Simulation summary

compound & space group & functional & volume [Å³/atom] \\
\hline
Bi5 Ge1 S4 & No. 87 & revTPSS & 25.7 \\
F4 K1 La1 & No. 123 & WC & 16.9 \\